clean Cu₂O(111), surface Cu atom (bonded to O, and to S of the adsorbate; 0.6 Å below the adsorbate-free surface's top heavy atom) beside intact adsorbed EtSH, coverage 0.81 × 10¹⁴ cm⁻² by HSE06 ΔSCF on r2SCAN+rVV10 geometries (remark: its lab check passed, but had no case like this; another termination may be more stable; the surface is metastable, as it has a lower form; less sure for a transition metal in a compound) → Cu 2p3/2 BE shift from the substrate signal 0.82 eV